First-principles data

r²SCAN+rVV10 predicts that CsRbTl2Br4 in #10 has an average Bader volume per Cs atom of 39.1 Å3, an average Bader volume per Rb atom of 30.1 Å3, an average Bader volume per Tl atom of 34.2 Å3 and an average Bader volume per Br atom of 44.0 Å3.